First-principles data

Task: estimate the rev-vdW-DF2 result for SiP$_{2}$O$_{6}$F$_{2}$ (P-3, #147).
Answer: volume per atom 11.5 Å³ per atom

Q: What does SevenNet-0 (machine-learned potential) give for Ca$_{2}$GeO$_{4}$ (P2$_{1}$/c, #14)?
A: The bulk elastic modulus is 84 GPa.

Q: What does MACE-MPA-0+D3(BJ) (machine-learned potential) give for Li$_{2}$ZrBr$_{6}$ (P-31m, #162) (remark: without LO-TO splitting)?
A: The top zone-centre optical mode is 307 cm-1.

Task: estimate the rSCAN result for Ta$_{3}$Pt$_{4}$ (I4/mmm, #139) (remark: doubtful: it includes the strain energy of another functional's geometry).
Answer: formation enthalpy -0.72 eV atom⁻¹